DFT results

We ran DFT (PBEsol) on Ba₂BiTaO₆ (R-3, rhombohedral) (pressurized to 4 GPa) and found that its median photon energy of the optical transitions is 6.616 eV.
We ran r2SCAN0 on MgPb₅Se₆ (R32, rhombohedral) and found that its photon energy at which the absorption coefficient reaches 10 μm⁻¹ is 2.942 eV, its R(589 nm) is 25.49 %, its real part of the complex refractive index at 589 nm is 3.040, its imaginary refractive index (589 nm) is 0.000, its real part of the complex refractive index at 193 nm is 1.588 and its imaginary refractive index (193 nm) is 2.443.
When NbI5 (P-1) (at 4 GPa) is calculated with r2SCAN+D3(BJ), the longest Nb bond length in the first coordination shell is 2.883 Å and the ΔV/V is -15.74 %.
When HfSeTe (I2₁2₁2₁, orthorhombic) is calculated with optB88-vdW, the calculated energy gap is 1.08 eV.
When MnRh2Se4 (C2/m) is calculated with SevenNet-l3i5 (machine-learned potential) (remark: without LO-TO splitting), the highest phonon wavenumber at q = 0 (without LO–TO splitting) is 230 cm⁻¹.
We ran DFT (PBEsol) on NdCuCoP₂ (I-4m2, tetragonal) and found that its R(589 nm) is 50.74 %, its real part of the complex refractive index at 589 nm is 2.664, its imaginary refractive index (589 nm) is 2.865, its real part of the complex refractive index at 193 nm is 2.059 and its imaginary refractive index (193 nm) is 2.259.
When Cd₄Hf₃SnO₁₂ (P-1, triclinic) (-3% uniaxial deformation along [001]) is calculated with DFT (PBEsol), the average volume per atom is 12.1 Å³/atom.
We ran DFT (r2SCAN) on HfNbSi4C6 (Cm) and found that its R(589 nm) is 27.39 %, its real part of the complex refractive index at 589 nm is 3.161, its imaginary refractive index (589 nm) is 0.314, its real part of the complex refractive index at 193 nm is 2.007 and its imaginary refractive index (193 nm) is 1.529.
We ran DFT (PBEsol) on PaRu2In (Fm-3m) and found that its Hill-averaged shear modulus G_H is 24.87 GPa, its aggregate Young's modulus Y (VRH) is 71.50 GPa, its elastic stiffness c11 is 220.1 GPa, its elastic stiffness c12 is 174.9 GPa, its elastic stiffness c44 is 26.53 GPa and its isotropic Poisson ratio (VRH) is 0.437.
When Zr₂Hf₂S₇Se (Cm, monoclinic) (pressurized to 2 GPa) is calculated with hybrid DFT (HSE06), the cell parameter a is 12.53 Å, the b is 7.332 Å, the cell length c is 7.223 Å, the density ρ is 5.136 g/cm^3, the average nearest-neighbor distance ⟨d_NN⟩ is 2.540 Å and the shortest Hf–X distance (X in the first shell) is 2.520 Å.
We ran rev-vdW-DF2 on Ba₄Se₃ (R-3m, rhombohedral) and found that its average volume per atom is 42.1 Å³/atom.
When HfNb₃CN₂ (Imm2, orthorhombic) is calculated with DFT (r2SCAN), the DOS within ~0.2 eV of E_F is 0.419 states/eV per atom.
We ran DFT (PBEsol) on YWO4 (Cmmm) (+3% biaxial strain in the (010) plane) and found that its DOS within ~0.2 eV of E_F is 0.401 states/eV per atom, its energy relative to the unstrained structure is 33.55 meV atom⁻¹ and its mean biaxial stress (tension positive) is 13.76 GPa.
We ran DFT (LDA) on PtPd₃Ge₄ (Pm, monoclinic) (remark: doubtful: it includes the strain energy of another functional's geometry) and found that its ΔE_f is -0.52 eV/atom.
We ran hybrid DFT (HSE06) on SnGe₅ (P2₁/m, monoclinic) ((001) plane strained biaxially by +1.5%) and found that its DOS within ~0.4 eV of E_F is 0.032 states/eV per atom.
When Hf₂CrIr (P4/mmm, tetragonal) is calculated with SevenNet-0 (machine-learned potential), the Hill-averaged shear modulus G_H is 37.42 GPa, the aggregate Young's modulus Y (VRH) is 105.0 GPa, the elastic stiffness c11 is 230.9 GPa, the elastic stiffness c12 is 172.5 GPa, the elastic stiffness c13 is 152.5 GPa and the elastic stiffness c33 is 212.1 GPa.
When lead(II) sulfide (P6₃mc, hexagonal) ((0001) plane strained biaxially by +2%) is calculated with r2SCAN+rVV10, the cell parameter a is 4.058 Å, the cell length c is 16.66 Å, the density ρ is 6.686 g/cm^3, the average nearest-neighbor distance ⟨d_NN⟩ is 2.698 Å, the shortest Pb–X distance (X in the first shell) is 2.697 Å and the longest Pb bond length in the first coordination shell is 2.698 Å. In experiments on unstrained PbS (galena, Fm-3m), the density is 7.6 g/cm³.
When Y₆PbGe₃Si₄ (P1, triclinic) ((001) plane strained biaxially by -1.5%) is calculated with DFT (r2SCAN), the average volume per atom is 21.7 Å³/atom.
When La₂W₂C₃ (C2/m, monoclinic) is calculated with SCAN (remark: doubtful: it includes the strain energy of another functional's geometry), the ΔE_f is -0.22 eV/atom.
When Ti₆CoGa₂ (P-62m, hexagonal) is calculated with TASK, the DOS within ~0.2 eV of E_F is 1.078 states/eV per atom.
When GdAg₂In (Pm-3m, cubic) is calculated with PET-OMat-S (machine-learned potential), the ΔE_f is -0.24 eV/atom.
We ran r2SCAN+SOC on Ga7P3As4 (R3m) (remark: doubtful: it includes the strain energy of another functional's geometry) and found that its ΔE_f is -0.48 eV/atom.
When thortveitite-type indium germanate (C2/m, monoclinic) ((100) plane strained biaxially by -1.2%) is calculated with hybrid DFT (HSE06), the calculated smallest valence-to-conduction band gap at the same k-point is 3.982 eV, the energy relative to the unstrained structure is 2.602 meV atom⁻¹ and the mean biaxial stress (tension positive) is -2.450 GPa. In experiments on unstrained In2Ge2O7 (C2/m), the band gap is 4.43 eV.
When C₄H₆Se₂ (P2₁/c, monoclinic) is calculated with HSE06+D3, the average volume per atom is 13.5 Å³/atom.